InTa/Al2O3 by r²SCAN (remark: a learned potential made the glass; this method failed a lab check: effective work function on HfO₂) => gate electrode EWF 4.17 eV